Computed values

Crystal & Space group & Case & Theory & Remark & Result \\
\hline
CdMgSSe & Pmc2$_{1}$, #26 & (010) surface plane, 7.2 Å film & r2SCAN & - & calculated bandgap energy 2.5 eV \\
AcHO & F-43m, #216 & As replacing O, 1 in 8 & PBEsol & - & total spin moment m$_{s}$ of the cell 0.925 Bohr magnetons; max. atomic spin moment m$_{s}$ 0.262 Bohr magnetons \\
CN$_{3}$Ti$_{2}$Zr$_{2}$ & R3m, #160 & (11-20) surface plane, 7.8 Å film & PBEsol & - & average distance from each atom to its closest neighbor 2.074 Å; z$_{max}$ − z$_{min}$ of the slab's atomic positions 6.299 Å; shortest interatomic contact 1.957 Å \\
HgS$_{3}$Zn$_{2}$ & P3m1, #156 & (11-20) surface plane, 7.8 Å film & HSE06 & - & average distance from each atom to its closest neighbor 2.325 Å; z$_{max}$ − z$_{min}$ of the slab's atomic positions 6.694 Å; shortest interatomic contact 2.264 Å \\
Cu$_{2}$F$_{2}$OSeSr$_{2}$ & P4mm, #99 & - & r2SCAN & - & CBM effective mass 0.35 m_0 \\
CuNiO$_{2}$ & I4$_{1}$22, #98 & - & PBEsol & - & volume per atom 10 A^3/atom \\
Hf$_{2}$Mg$_{2}$Ti & I4/mmm, #139 & (110) surface plane, 8.5 Å film & r2SCAN+SOC & - & calculated bandgap energy 0.0 eV \\
Mg$_{2}$TiZr$_{2}$ & I4/mmm, #139 & (110) surface plane, 8.5 Å film & PBEsol & - & density of states N(E) averaged over approximately E$_{F}$ ± 0.2 eV 1.160 states/eV per atom \\
Ni$_{2}$Te$_{3}$V & P2$_{1}$/m, #11 & two-dimensional crystal, 2 layers & LDA & - & density of states N(E) averaged over approximately E$_{F}$ ± 0.2 eV 0.656 states/eV per atom \\
BaFeAl3 & Pm-3m & neutral Al-on-Fe antisite, 35-atom cell & r2SCAN & - & average outward displacement of the defect's nearest neighbors 0.244 Å; largest host-atom relaxation distance 0.255 Å \\
Ag$_{2}$CdS$_{2}$SeSnTe & Cm, #8 & - & r2SCAN & - & volume per atom 28 A^3/atom \\
Y3Bi2S & P-3m1 & (10-10) surface, 14.6 Å film & r2SCAN & doubtful & density of states N(E) averaged over approximately E$_{F}$ ± 0.2 eV 0.404 states/eV per atom \\